## Fe(OH)3 [Cc]
r²SCAN+U+rVV10 results
thermal pressure coefficient αK_T at room temperature calculated with r²SCAN+U: 3.32 MPa/K

## MnU2O6 [P4_2/mnm]
r²SCAN+U results
thermal pressure coefficient αK_T at room temperature calculated with r²SCAN+U: 1.91 MPa/K